DFT results

crystal, symmetry, system, functional, remark, result
LaAu4Zn3, P4/mmm, -, DFT-PBEsol, -, lowest optical phonon frequency at Γ (imaginary shown as negative) 24.73 cm-1
monoclinic tetrabromomethane, "C2/c, No. 15", P = 2 GPa, HSE06+D3(BJ), -, lowest optical phonon frequency at Γ (imaginary shown as negative) 19.02 cm-1
carbon diselenide (CSe2), "Pa-3, No. 205", -, rVV10, -, lowest optical phonon frequency at Γ (imaginary shown as negative) 25.78 cm-1
TaNi4Al5, P4/mmm, -, MACE-MPA-0 (machine-learned potential), -, lowest optical phonon frequency at Γ (imaginary shown as negative) 71.84 cm-1
Ca4SnGeSe6, "C2/m, No. 12", -, SevenNet-l3i5 (machine-learned potential), -, lowest optical phonon frequency at Γ (imaginary shown as negative) -66.46 cm-1
Hg4ZnSeTe4, "Cm, No. 8", -, Stillinger-Weber (force field), -, lowest optical phonon frequency at Γ (imaginary shown as negative) 40.86 cm-1
LaCe2SnO, "P4/mmm, No. 123", -, DFT-r2SCAN, doubtful, lowest optical phonon frequency at Γ (imaginary shown as negative) 94.39 cm-1
TiRuNi3Si3, "Amm2, No. 38", -, MACE-MPA-0 (machine-learned potential), -, lowest optical phonon frequency at Γ (imaginary shown as negative) -38.35 cm-1
CrPt9Ag2, P4/mmm, -, DFT-r2SCAN, doubtful, lowest optical phonon frequency at Γ (imaginary shown as negative) 51.05 cm-1
MoAg2, "Immm, No. 71", -, SevenNet-0 (machine-learned potential), -, lowest optical phonon frequency at Γ (imaginary shown as negative) 74.80 cm-1
LaYSbP, "R3m, No. 160", -, PET-OMAD-S (machine-learned potential), -, lowest optical phonon frequency at Γ (imaginary shown as negative) 96.07 cm-1
NaIn3P2Te2, "P-4m2, No. 115", -, DFT-PBEsol, -, lowest optical phonon frequency at Γ (imaginary shown as negative) 20.04 cm-1
MgCd2S3, "P3m1, No. 156", -, DFT-PBEsol, -, lowest optical phonon frequency at Γ (imaginary shown as negative) 38.71 cm-1; one-third of the trace of the high-frequency dielectric tensor 5.466; isotropically averaged refractive index n(λ → ∞) 2.338
double perovskite Ba2CdWO6, "Fm-3m, No. 225", P = 12 GPa, DFT-PBEsol, doubtful, lowest optical phonon frequency at Γ (imaginary shown as negative) -127.4 cm-1
Na5NpO6, "C2/m, No. 12", biaxially strained by +2.25% in the (100) plane, DFT-r2SCAN, -, lowest optical phonon frequency at Γ (imaginary shown as negative) 47.26 cm-1; one-third of the trace of the high-frequency dielectric tensor 3.171; isotropically averaged refractive index n(λ → ∞) 1.781
Ba2MgHgO4, "P2/m, No. 10", -, DFT-PBEsol, -, lowest optical phonon frequency at Γ (imaginary shown as negative) 18.86 cm-1; one-third of the trace of the high-frequency dielectric tensor 3.863; isotropically averaged refractive index n(λ → ∞) 1.965
Mg6TiSe8, Fm-3m, -, DFT-PBEsol, -, lowest optical phonon frequency at Γ (imaginary shown as negative) 29.44 cm-1
Fe3Pd5, P4/mmm, -, PET-OMat-S (machine-learned potential), -, lowest optical phonon frequency at Γ (imaginary shown as negative) 60.57 cm-1
YGaPbSi, P4/mmm, -, SevenNet-l3i5 (machine-learned potential), -, lowest optical phonon frequency at Γ (imaginary shown as negative) 30.31 cm-1
LiGeBiSe3, "P3m1, No. 156", -, GAM, -, lowest optical phonon frequency at Γ (imaginary shown as negative) 26.89 cm-1; one-third of the trace of the high-frequency dielectric tensor 11.84; isotropically averaged refractive index n(λ → ∞) 3.441
NaAuS, "P6_3/mmc, No. 194", -, DFT (LDA), -, lowest optical phonon frequency at Γ (imaginary shown as negative) 35.73 cm-1
Mg3CdZn2S6, "Cm, No. 8", -, PET-OMAD-S (machine-learned potential), -, lowest optical phonon frequency at Γ (imaginary shown as negative) 50.62 cm-1
MoPtPdCu, "F-43m, No. 216", -, DFT-HSE06, -, lowest optical phonon frequency at Γ (imaginary shown as negative) 110.2 cm-1
HfTa3CN2, "Imm2, No. 44", -, PET-OMAD-S (machine-learned potential), -, lowest optical phonon frequency at Γ (imaginary shown as negative) 110.9 cm-1